DFT results

HSE06 run on Al vacancy near the interface of pseudomorphic Al0.5Ga0.5N on GaN(0001), 3.5 Å from interface 2 into the Al0.5Ga0.5N facing the N-polar (000-1) face of GaN, bonded to 4 N (remark: one site in one model; this method missed its lab check) finished: vertical transition level relative to the valence band maximum of GaN, q = 0 → -1 = 1.90 eV, energy gained by relaxing the defect in charge state -1 from the geometry of charge state 0 = 0.65 eV, vertical transition level relative to the valence band maximum of GaN, q = -1 → 0 = 0.69 eV, energy gained by relaxing the defect in charge state 0 from the geometry of charge state -1 = 0.56 eV, ΔQ (0/-1) = 2.0 amu^½ Å
HSE06 run on near-interface Ga vacancy in a pseudomorphic Al0.25Ga0.75N/GaN(0001) heterostructure, 1.0 Å from interface 2 into the Al0.25Ga0.75N facing the N-polar (000-1) face of GaN, bonded to 4 N (remark: one site in one model; a metastable level; the defect moves or rebonds away from this site; a broken-symmetry spin state; this method missed its lab check; includes rebonding) finished: vertical transition level relative to the valence band maximum of GaN, q = +2 → +1 = 2.67 eV, energy gained by relaxing the defect in charge state +1 from the geometry of charge state +2 = 2.06 eV, ΔQ (+2/+1) = 10.9 amu^½ Å
HSE06 run on Ga vacancy near the SiO2 interface on both polar faces of GaN, d = 5.9 Å from interface 1 into GaN, (0001) Ga-face of GaN abutting SiO2, NN: 4 N (remark: one site in one model; not converged with the cell's size; an unsure charge correction; this method missed its lab check) finished: vertical transition level relative to the valence band maximum of GaN, q = -2 → -3 = 2.79 eV, energy gained by relaxing the defect in charge state -3 from the geometry of charge state -2 = 0.69 eV, vertical transition level relative to the valence band maximum of GaN, q = -3 → -2 = 1.55 eV, energy gained by relaxing the defect in charge state -2 from the geometry of charge state -3 = 0.54 eV, ΔQ (-2/-3) = 1.9 amu^½ Å
HSE06 run on vacant N site near the boundary between Si3N4 and GaN(1-100), GaN side of interface 2, depth 1.6 Å, 4 Ga first neighbours (remark: one site in one model; this method missed its lab check; includes rebonding) finished: vertical transition level relative to the valence band maximum of GaN, q = 0 → -1 = 3.75 eV, energy gained by relaxing the defect in charge state -1 from the geometry of charge state 0 = 0.82 eV, vertical transition level relative to the valence band maximum of GaN, q = -1 → 0 = 2.11 eV, energy gained by relaxing the defect in charge state 0 from the geometry of charge state -1 = 0.81 eV, ΔQ (0/-1) = 3.5 amu^½ Å